Calculated properties

r²SCAN with a full core hole run on non-crystalline In–Ga–Zn oxide with [In]:[Ga]:[Zn] = 2:3:1, mean spectrum of 8 random O atoms, defect-free quenched configuration #7, spectral broadening 1 eV, measured ZnO peak used as the energy calibration standard (remark: such values missed their lab check; a learned potential made the glass) finished: leading-edge position of the O K-edge XAS at σ_abs = 0.25 Mb = 532.08 eV, centre of gravity of the oxygen K-edge X-ray absorption spectrum over 528–548 eV = 538.49 eV, O K-edge XAS peak position (1st of 2 peaks) = 534.0 eV, O K-edge XAS peak position (peak 2 of 2) = 537.0 eV
r²SCAN+rVV10 run on hydroxylated α-cristobalite SiO₂(101) (single silanols, 4.9 OH/nm²), band of the O-H stretch of hydrogen-bonded OH bonded to Si (the higher in wavenumber of 2 such; one mode per cell) at the reacting site after the step O-H* + Hf(OiPr)4 → O-Hf(OiPr)3* + iPrOH, computational cell 1.6 nm² in area (remark: such values missed their lab check in r2SCAN+rVV10; the product may have lower forms; rough for a hydrogen-bonded group) finished: anharmonic vibrational frequency in the Morse approximation = 3232 1/cm
DFT (r2SCAN) run on tetragonal SrTiO₃ (I4/mcm), Ru on the Ti site, net magnetization 2 μB (q = +2), 3 μB (q = +1) (remark: depends on the cell's size; may include a distortion of the host itself; from an extrapolated curve; such values missed their lab check) finished: energy released on relaxing charge state +2 from the equilibrium geometry of charge state +1 to its own = 0.63 eV, dimensionless Huang–Rhys coupling constant S for the defect relaxing in charge state +2 from its charge +1 geometry = 12
r²SCAN+rVV10 run on parallel (P) GaSe-type InS on SnSe₂, stacked AbC BccB from bottom to top, atomic planes listed from the bottom, A/B/C for anions, layers strained to share one in-plane unit cell (remark: not checked against measurements) finished: energy relative to AbC AbbA stacking = -0.52 meV per unit cell, d_int (distance between the layers' facing atomic planes) = 3.107 Å, potential step (top vacuum minus bottom vacuum) = -2.0 mV, interlayer shear phonon frequency with the layers treated as rigid = 14.5 1/cm, rigid-layer breathing mode frequency = 26.7 1/cm, bottom-to-top interlayer electron transfer Δn = -0.29 ×10¹² cm⁻²